DFT results

crystal & space group & method & result \\
\hline
monoclinic ordered FrBr$_{0.4}$Cl$_{0.6}$ & C2/m, no. 12 & r²SCAN+rVV10 & average QTAIM charge of Fr 0.85 e; average QTAIM charge of Br -0.85 e; average QTAIM charge of Cl -0.86 e \\
tetragonal Cs$_2$TlSn$_2$Br$_7$ & I4/mmm, no. 139 & r²SCAN+rVV10 shifted to the HSE06 gap & ordinary refractive index at 589 nm 2.66; n$_c$(589 nm) 2.35 \\